[rVV10] diindium pentatelluride(II) (space group C2/c), two-dimensional structure, number of layers: 3: cleaving energy = 0.4 J/m^2
[HSE06+D3] Sc2Se3 (space group R-3m), sheet, 2 layers: cleaving energy = 0.2 J/m^2
[r²SCAN+D3(BJ)] AgS2 (space group Fmmm), two-dimensional structure, 1 monolayer: cleaving energy = 0.3 J/m^2
[rVV10] Sn2Se3Te (space group Pmn21), two-dimensional structure, 1 monolayer: cleaving energy = 0.4 J/m^2
[r²SCAN+D3(BJ)] RhBr3 (space group C2/m), sheet, 2 layers: cleaving energy = 0.3 J/m^2
[r²SCAN+rVV10+SOC] LuHCl (space group R-3m), two-dimensional structure, 1 monolayer: cleaving energy = 0.2 J/m^2
[rVV10] scandium tribromide (space group R-3), two-dimensional structure, 1 monolayer: cleaving energy = 0.2 J/m^2
[MACE-MPA-0+D3(BJ) (machine-learned potential)] Li2ThBr6 (space group P-31m), two-dimensional structure, 1 monolayer: cleaving energy = 0.2 J/m^2